Calculated properties

We ran LDA on cubic CaC₆ in Pm3̄m and found that its density of states N(E) averaged over approximately E_F ± 0.2 eV is 0.538 states/eV per atom.
We ran r2SCAN on tetragonal PtRhIr₂ in I4/mmm and found that its density of states N(E) averaged over approximately E_F ± 0.2 eV is 1.244 states/eV per atom, its average band velocity magnitude at E_F is 4.547 10⁵ m/s, its G_H is 170.9 GPa, its E_Hill is 436.8 GPa, its stiffness matrix element C11 is 515.7 GPa and its stiffness matrix element C12 is 225.5 GPa.